First-principles data

Q: What does transition-state theory on HSE06-D3(BJ)//r2SCAN+rVV10 give for the reaction Si3H8(g) → Si3H7* + H* (dissociative adsorption; Si3H7 goes to the Si rest atom and H to the Si adatom) at an adatom and the nearest rest atom (bare Si and bare Si) on clean Si(111)-(2×2) adatom reconstruction (1.54 nm² cell) (remark: r2SCAN+rVV10 missed its lab check on barriers; a lower path may exist)?
A: The base-10 logarithm of the per-site rate (s⁻¹, per free site) of barrier crossing from the gas at 1 Torr and 400 °C is 1.3, the base-10 logarithm of the per-site rate (s⁻¹, per free site) of barrier crossing from the gas at 1 Torr and 600 °C is 1.2, the base-10 logarithm of the per-site rate (s⁻¹, per free site) of barrier crossing from the gas at 1 Torr and 800 °C is 1.2, the base-10 logarithm of the per-site rate (s⁻¹, per free site) of barrier crossing from the gas at 1 Torr and 1000 °C is 1.2, the lg(k/s⁻¹), adsorbed state → TS, at 400 °C is 7.5 and the lg(k/s⁻¹), adsorbed state → TS, at 600 °C is 8.5.

Q: What does transition-state theory on HSE06-D3(BJ)//r2SCAN+rVV10 with a CCSD(T) cluster correction give for the reaction O-SiHMe2* + H2O → O-SiMe2(OH)* + H2 (co-reactant's ligand exchange; following O-H* + SiH2Me2 → O-SiHMe2* + H2; the grafted Si is bonded to one O of the surface) on α-cristobalite SiO2(101) with a single-silanol surface concentration of 4.9 × 10¹⁴ cm⁻² (1.63 nm² cell) (remark: r2SCAN+rVV10 missed its lab check on barriers)?
A: The log10 reaction rate (s⁻¹ per free site, from the gas, 1 Torr, 100 °C) is -14.2, the log10 reaction rate (s⁻¹ per free site, from the gas, 1 Torr, 200 °C) is -11.3, the log10 reaction rate (s⁻¹ per free site, from the gas, 1 Torr, 300 °C) is -9.3, the log10 reaction rate (s⁻¹ per free site, from the gas, 1 Torr, 400 °C) is -8.0, the log10(kf/s⁻¹) at 100 °C starting from the adsorbed pre-reaction complex is -11.7 and the log10(kf/s⁻¹) at 200 °C starting from the adsorbed pre-reaction complex is -7.2.

Q: What does transition-state theory on r2SCAN+rVV10 give for the reaction O-H* + GeBr4 → O-GeBr3* + HBr (first ligand exchange) on hydroxylated HfO2(-111) of the monoclinic phase, with 2.3 terminal and 2.3 bridging OH groups per nm² (1.31 nm² cell) (remark: this method missed its lab check on barriers; other bonds change too; the products lie above the transition state)?
A: The log10 reaction rate (s⁻¹ per free site, from the gas, 1 Torr, 300 °C) is 4.2, the log10 reaction rate (s⁻¹ per free site, from the gas, 1 Torr, 400 °C) is 3.6, the log k (k in s⁻¹) for crossing the barrier from an intermediate, 100 °C is 3.9, the log k (k in s⁻¹) for crossing the barrier from an intermediate, 200 °C is 6.0, the log k (k in s⁻¹) for crossing the barrier from an intermediate, 300 °C is 7.4 and the log k (k in s⁻¹) for crossing the barrier from an intermediate, 400 °C is 8.3.

Q: What does transition-state theory on HSE06-D3(BJ)//r2SCAN+rVV10 give for the reaction Sb(CH3)3(g) → Sb(CH3)2* + CH3* (dissociative adsorption) at the two atoms of one dimer (bare As and bare As) on pristine GaAs(001) c(4×4)β (the dimer is the middle one of its block, 1.28 nm² cell) (remark: r2SCAN+rVV10 missed its lab check on barriers; one fragment hasn't reached its own site)?
A: The base-10 logarithm of the per-site rate (s⁻¹, per free site) of barrier crossing from the gas at 1 Torr and 400 °C is -10.7, the base-10 logarithm of the per-site rate (s⁻¹, per free site) of barrier crossing from the gas at 1 Torr and 550 °C is -8.2, the base-10 logarithm of the per-site rate (s⁻¹, per free site) of barrier crossing from the gas at 1 Torr and 700 °C is -6.5, the lg(k/s⁻¹), adsorbed state → TS, at 400 °C is -4.1, the lg(k/s⁻¹), adsorbed state → TS, at 550 °C is -0.8 and the lg(k/s⁻¹), adsorbed state → TS, at 700 °C is 1.5.

Task: estimate the transition-state theory on r2SCAN+rVV10 result for the reaction H2O(g) → OH* + H* (dissociative adsorption; OH goes to the In atom and H to the As atom) at a threefold atom at the trench's edge and the dimer atom that it bears (bare In and bare As) on clean InAs(001)-β2(2×4) (2.96 nm² cell) (remark: this method missed its lab check on barriers).
Answer: base-10 logarithm of the per-site rate (s⁻¹, per free site) of barrier crossing from the gas at 1 Torr and 400 °C -0.8, base-10 logarithm of the per-site rate (s⁻¹, per free site) of barrier crossing from the gas at 1 Torr and 550 °C -0.1, base-10 logarithm of the per-site rate (s⁻¹, per free site) of barrier crossing from the gas at 1 Torr and 700 °C 0.4, lg(k/s⁻¹), adsorbed state → TS, at 400 °C 3.5, lg(k/s⁻¹), adsorbed state → TS, at 550 °C 5.2 and lg(k/s⁻¹), adsorbed state → TS, at 700 °C 6.4

Q: What does transition-state theory on HSE06-D3(BJ)//r2SCAN+rVV10 give for the reaction Ga(CH3)3(g) + NH2* → NH(Ga(CH3)2)* + CH4(g) (exchange with a surface group; the two bonds swap partners) at a surface Al atom on otherwise clean AlN(10-10) (a neighbouring N bears H, 1.23 nm² cell) (remark: not checked against measurements; other bonds change too; the reference surface relaxed to a lower form; the surface rearranged as it relaxed)?
A: The base-10 logarithm of the per-site rate (s⁻¹, per free site) of barrier crossing from the gas at 1 Torr and 1350 °C is 4.0 and the base-10 logarithm of the per-site rate (s⁻¹, per free site) of barrier crossing from the gas at 1 Torr and 1600 °C is 3.5.

Task: estimate the transition-state theory on rev-vdW-DF2//r2SCAN+rVV10 result for the reaction H(g) + F* → HF(g) (abstraction by a radical) at a surface Si atom at a step's edge on otherwise H-covered 4H-SiC(000-1) with bilayer steps (a neighbouring Si bears H, 2.62 nm² cell) (remark: r2SCAN+rVV10 missed its lab check on barriers).
Answer: base-10 logarithm of the per-site rate (s⁻¹, per free site) of barrier crossing from the gas at 1 Torr and 1100 °C 1.8, base-10 logarithm of the per-site rate (s⁻¹, per free site) of barrier crossing from the gas at 1 Torr and 1350 °C 2.5 and base-10 logarithm of the per-site rate (s⁻¹, per free site) of barrier crossing from the gas at 1 Torr and 1600 °C 3.0

Q: What does transition-state theory on rev-vdW-DF2//r2SCAN+rVV10 give for the etch step (*Ge)(*GeH)2GeBr + H2O(g) → (*Ge)(*GeH)GeBr(OH) + *GeH2 (H2O breaking the Ge-Ge chain bond) on Ge(110) surface with each topmost Ge atom bonded to one H atom (1.36 nm² cell) (remark: r2SCAN+rVV10 missed its lab check on barriers)?
A: The log10 reaction rate (s⁻¹ per free site, from gas, 1 Torr, 25 °C) is -34.4, the log10 reaction rate (s⁻¹ per free site, from gas, 1 Torr, 250 °C) is -18.6, the log10 reaction rate (s⁻¹ per free site, from gas, 1 Torr, 600 °C) is -10.0, the log₁₀[k(25 °C)/s⁻¹] for reaction from the adsorbed complex is -28.8 and the log₁₀[k(250 °C)/s⁻¹] for reaction from the adsorbed complex is -11.9.

Q: What does transition-state theory on HSE06-D3(BJ)//r2SCAN+rVV10 give for the reaction Si3H8(g) + H* → SiH3* + Si2H6(g) (exchange with a surface group; the two bonds swap partners) at a surface Sn atom next to Ge on H-covered Ge(001)-2×1 (2.56 nm² cell) (remark: not checked against measurements)?
A: The base-10 logarithm of the per-site rate (s⁻¹, per free site) of barrier crossing from the gas at 1 Torr and 300 °C is -10.1, the base-10 logarithm of the per-site rate (s⁻¹, per free site) of barrier crossing from the gas at 1 Torr and 400 °C is -8.4, the base-10 logarithm of the per-site rate (s⁻¹, per free site) of barrier crossing from the gas at 1 Torr and 500 °C is -7.1, the lg(k/s⁻¹), adsorbed state → TS, at 300 °C is -3.5, the lg(k/s⁻¹), adsorbed state → TS, at 400 °C is -1.0 and the lg(k/s⁻¹), adsorbed state → TS, at 500 °C is 0.8.

Q: What does transition-state theory on r2SCAN+rVV10 give for the etch step (*C)3CH + H2O(g) → (*C)2CH(OH) + *CH (H2O breaking the C-C back bond) on fully H-terminated diamond(111) (1 ML, one H per top-layer C) (0.88 nm² cell) (remark: this method missed its lab check on barriers)?
A: The log10 reaction rate (s⁻¹ per free site, from gas, 1 Torr, 25 °C) is -103.7, the log10 reaction rate (s⁻¹ per free site, from gas, 1 Torr, 250 °C) is -57.9, the log10 reaction rate (s⁻¹ per free site, from gas, 1 Torr, 600 °C) is -33.4 and the log₁₀[k(25 °C)/s⁻¹] for reaction from the adsorbed complex is -98.5.

Q: What does transition-state theory on RPBE//r2SCAN+rVV10 give for the ligand transfer F* + TiCl4 → Cl* + TiFCl3, which hands Cl to a top Hf atom (originally bonded to 6 F) on amorphous-state HfF4 (1.39 nm² cell) (remark: r2SCAN+rVV10 missed its lab check on barriers; a higher saddle may lie on the way; a lower path may exist; one site of one small amorphous model; the products lie above the transition state)?
A: The log10 of the rate per empty site in s⁻¹ for gas-phase reactant at 1 Torr crossing the barrier at 250 °C is -4.6 and the log10 of the rate per empty site in s⁻¹ for gas-phase reactant at 1 Torr crossing the barrier at 350 °C is -3.9.

Q: What does transition-state theory on rev-vdW-DF2//r2SCAN+rVV10 give for the reaction H2 → H* + H* (dissociative adsorption) on Al(111) surface, no adsorbates or surface termination groups (1.10 nm² cell) (remark: r2SCAN+rVV10 missed its lab check on barriers)?
A: The base-10 logarithm of the per-site rate (s⁻¹, per free site) of barrier crossing from the gas at 1 Torr and 100 °C is -8.4, the base-10 logarithm of the per-site rate (s⁻¹, per free site) of barrier crossing from the gas at 1 Torr and 200 °C is -5.8, the base-10 logarithm of the per-site rate (s⁻¹, per free site) of barrier crossing from the gas at 1 Torr and 300 °C is -4.0 and the base-10 logarithm of the per-site rate (s⁻¹, per free site) of barrier crossing from the gas at 1 Torr and 400 °C is -2.7.

Q: What does transition-state theory on HSE06-D3(BJ)//r2SCAN+rVV10 give for the reaction Ga-N-H* + SiH2Cl2 → Ga-N-SiH2Cl* + HCl (next cycle's ligand exchange; following N-H* + GaMe3 → N-GaMe2* + CH4 and then N-GaMe2* + NH3 → N-GaMe(NH2)* + CH4 and then N-GaMe(NH2)* + NH3 → N-Ga(NH2)2* + CH4; the grafted Ga is bonded to one N and one NH2 of the surface) on β-Si3N4(0001) (NH2: 6.0/nm², NH: 6.0/nm²) (1.50 nm² cell) (remark: r2SCAN+rVV10 missed its lab check on barriers; a higher saddle may lie on the way; the products lie above the transition state)?
A: The log10 reaction rate (s⁻¹ per free site, from the gas, 1 Torr, 400 °C) is 3.4, the log10(kf/s⁻¹) at 100 °C starting from the adsorbed pre-reaction complex is -1.5, the log10(kf/s⁻¹) at 200 °C starting from the adsorbed pre-reaction complex is 1.7, the log10(kf/s⁻¹) at 300 °C starting from the adsorbed pre-reaction complex is 3.7 and the log10(kf/s⁻¹) at 400 °C starting from the adsorbed pre-reaction complex is 5.2.

Q: What does transition-state theory on HSE06-D3(BJ)//r2SCAN+rVV10 give for the reaction O-Sn(iPr)(NMe2)2* + H2O → O-Sn(iPr)(NMe2)(OH)* + HNMe2 (co-reactant's ligand exchange; following O-H* + Sn(iPr)(NMe2)3 → O-Sn(iPr)(NMe2)2* + HNMe2; the grafted Sn is bonded to one O of the surface) on hydroxylated rutile SnO2(110) with terminal OH at 4.7 nm⁻² and bridging OH at 4.7 nm⁻² (1.29 nm² cell) (remark: r2SCAN+rVV10 missed its lab check on barriers; a lower path may exist; sensitive to the slab's thickness)?
A: The base-10 logarithm of the per-site rate (s⁻¹, per free site) of barrier crossing from the gas at 1 Torr and 100 °C is 3.8, the base-10 logarithm of the per-site rate (s⁻¹, per free site) of barrier crossing from the gas at 1 Torr and 200 °C is 3.4, the base-10 logarithm of the per-site rate (s⁻¹, per free site) of barrier crossing from the gas at 1 Torr and 300 °C is 3.2, the base-10 logarithm of the per-site rate (s⁻¹, per free site) of barrier crossing from the gas at 1 Torr and 400 °C is 3.0, the lg(k/s⁻¹), adsorbed state → TS, at 100 °C is 6.4 and the lg(k/s⁻¹), adsorbed state → TS, at 200 °C is 7.6.

Task: estimate the transition-state theory on RPBE//r2SCAN+rVV10 result for the ligand transfer O* + CCl4 → O-CCl3* + Cl*, which hands Cl to a top Ni atom (originally bonded to 5 O) on (100)-oriented NiO with a clean surface (1.38 nm² cell) (remark: not checked against measurements; a spin crossing wasn't calculated; its electronic state is in doubt; other bonds change too).
Answer: log10 of the rate per empty site in s⁻¹ for gas-phase reactant at 1 Torr crossing the barrier at 150 °C -16.6, log10 of the rate per empty site in s⁻¹ for gas-phase reactant at 1 Torr crossing the barrier at 250 °C -12.9 and log10 of the rate per empty site in s⁻¹ for gas-phase reactant at 1 Torr crossing the barrier at 350 °C -10.4

Q: What does transition-state theory on rev-vdW-DF2//r2SCAN+rVV10 give for the reaction NH3 → NH2* + H* (dissociative adsorption) on TiN(100) surface without adsorbates (1.16 nm² cell) (remark: r2SCAN+rVV10 missed its lab check on barriers; its electronic state is in doubt)?
A: The base-10 logarithm of the per-site rate (s⁻¹, per free site) of barrier crossing from the gas at 1 Torr and 200 °C is 0.8, the base-10 logarithm of the per-site rate (s⁻¹, per free site) of barrier crossing from the gas at 1 Torr and 300 °C is 1.1, the base-10 logarithm of the per-site rate (s⁻¹, per free site) of barrier crossing from the gas at 1 Torr and 400 °C is 1.3, the lg(k/s⁻¹), adsorbed state → TS, at 100 °C is -0.3, the lg(k/s⁻¹), adsorbed state → TS, at 200 °C is 2.3 and the lg(k/s⁻¹), adsorbed state → TS, at 300 °C is 4.0.

Task: estimate the transition-state theory on HSE06-D3(BJ)//r2SCAN+rVV10 result for the etch step (*O)2Si(OH)2 + H2O(g) → (*O)Si(OH)3 + *OH (H2O breaking the Si-O back bond, with a neighbouring group of the surface as the proton's relay; once the site has reacted with 1 H2O) on amorphous Si2N2O with 1.7 NH2, 3.4 OH and 3.4 NH per nm² (at the Si that starts bonded to O at 1.60, O at 1.63, O at 1.63 and O at 1.63 Å, whose 1.63 Å bond breaks, 1.18 nm² cell) (remark: r2SCAN+rVV10 missed its lab check on barriers; its edge-sharing tetrahedra may be unusually reactive; one patch of a glass that a learned potential made; one site of one small amorphous model; the surface is metastable, as it has a lower form).
Answer: log10 reaction rate (s⁻¹ per free site, from gas, 1 Torr, 250 °C) -1.9, log10 reaction rate (s⁻¹ per free site, from gas, 1 Torr, 600 °C) -0.3, log₁₀[k(25 °C)/s⁻¹] for reaction from the adsorbed complex -5.2, log₁₀[k(250 °C)/s⁻¹] for reaction from the adsorbed complex 2.5 and log₁₀[k(600 °C)/s⁻¹] for reaction from the adsorbed complex 6.7

Task: estimate the transition-state theory on rev-vdW-DF2//r2SCAN+rVV10 result for the ligand transfer F* + AlCl2(CH3) → Cl* + AlFCl(CH3), which hands Cl to a top Al atom (originally bonded to 4 F and 2 O) on amorphous-state AlOF (1.39 nm² cell) (remark: r2SCAN+rVV10 missed its lab check on barriers; a lower path may exist; one site of one small amorphous model; the barrier may be largely the molecule's release from another site; the products lie above the transition state; the starting site has a lower form).
Answer: log10 of the rate per empty site in s⁻¹ for gas-phase reactant at 1 Torr crossing the barrier at 250 °C -2.0, log10 of the rate per empty site in s⁻¹ for gas-phase reactant at 1 Torr crossing the barrier at 350 °C -1.9, log10 of the rate coefficient in s⁻¹ for crossing the activation barrier from the adsorbed state, 150 °C -4.9, log10 of the rate coefficient in s⁻¹ for crossing the activation barrier from the adsorbed state, 250 °C -1.8 and log10 of the rate coefficient in s⁻¹ for crossing the activation barrier from the adsorbed state, 350 °C 0.4

Task: estimate the transition-state theory on RPBE//r2SCAN+rVV10 result for the ligand transfer F* + SiHCl(CH3)2 → Cl* + SiHF(CH3)2, which hands Cl to a top Sc atom (originally bonded to 5 F) on ScF3(100) (5-fold-coordinated site) (1.62 nm² cell) (remark: r2SCAN+rVV10 missed its lab check on barriers; a lower path may exist).
Answer: log10 of the rate per empty site in s⁻¹ for gas-phase reactant at 1 Torr crossing the barrier at 150 °C -12.0, log10 of the rate per empty site in s⁻¹ for gas-phase reactant at 1 Torr crossing the barrier at 250 °C -9.8 and log10 of the rate per empty site in s⁻¹ for gas-phase reactant at 1 Torr crossing the barrier at 350 °C -8.3

Task: estimate the transition-state theory on RPBE//r2SCAN+rVV10 result for the reaction Ge2H6(g) → GeH3* + GeH3* (dissociative adsorption; GeH3 goes to the Ge atom and GeH3 to the Ga atom) at the two atoms of one dimer (bare Ge and bare Ga) on 2×1-reconstructed Ge(001), otherwise H-terminated (2.56 nm² cell) (remark: r2SCAN+rVV10 missed its lab check on barriers).
Answer: base-10 logarithm of the per-site rate (s⁻¹, per free site) of barrier crossing from the gas at 1 Torr and 300 °C -6.3, base-10 logarithm of the per-site rate (s⁻¹, per free site) of barrier crossing from the gas at 1 Torr and 400 °C -5.1 and base-10 logarithm of the per-site rate (s⁻¹, per free site) of barrier crossing from the gas at 1 Torr and 500 °C -4.1

Q: What does transition-state theory on r2SCAN+rVV10 give for the reaction H2 → H* + H* (dissociative adsorption) on bare cubic TaN(100), distorted (1.54 nm² cell) (remark: this method missed its lab check on barriers; its electronic state is in doubt; other bonds change too; the ideal slab's distortion is peculiar to this cell)?
A: The base-10 logarithm of the per-site rate (s⁻¹, per free site) of barrier crossing from the gas at 1 Torr and 100 °C is 2.2, the base-10 logarithm of the per-site rate (s⁻¹, per free site) of barrier crossing from the gas at 1 Torr and 200 °C is 2.5, the base-10 logarithm of the per-site rate (s⁻¹, per free site) of barrier crossing from the gas at 1 Torr and 300 °C is 2.7 and the base-10 logarithm of the per-site rate (s⁻¹, per free site) of barrier crossing from the gas at 1 Torr and 400 °C is 2.8.

Task: estimate the transition-state theory on r2SCAN+rVV10 result for the etch step CHF3(g) → CHF2 (on 1 La and 1 O) + F (on 3 La), with the surface's La-O formed (CHF3 breaking its C-F bond) on hexagonal La2O3(0001) surface, bare (1.20 nm² cell) (remark: not checked against measurements; a lower path may exist).
Answer: log10 reaction rate (s⁻¹ per free site, from gas, 1 Torr, 25 °C) -27.9, log10 reaction rate (s⁻¹ per free site, from gas, 1 Torr, 250 °C) -15.2, log10 reaction rate (s⁻¹ per free site, from gas, 1 Torr, 600 °C) -8.2, log₁₀[k(25 °C)/s⁻¹] for reaction from the adsorbed complex -22.2, log₁₀[k(250 °C)/s⁻¹] for reaction from the adsorbed complex -7.2 and log₁₀[k(600 °C)/s⁻¹] for reaction from the adsorbed complex 0.9

Q: What does transition-state theory on r2SCAN+rVV10 give for the etch step F2(g) → F (on a further Ge and a further Si) + F (on the site's own Si), with the surface's Ge-Si parted (the first reaction of F2 near the Si-Ge dimer bond of (*Ge)2(*GeF)SiF) on (100)-(2×1) Si0.5Ge0.5 with one F on each dimer atom (near the site: one Ge atom starts bonded to F at 1.74, Si at 2.40, Si at 2.41, Si at 2.46 Å, 1.22 nm² cell) (remark: this method missed its lab check on barriers; another bond may react more easily; one random arrangement of the alloy; the saddle may be that of another motion)?
A: The log10 of the rate per empty site in s⁻¹ for gas-phase reactant at 1 Torr crossing the barrier at 250 °C is 4.7 and the log10 of the rate per empty site in s⁻¹ for gas-phase reactant at 1 Torr crossing the barrier at 600 °C is 4.5.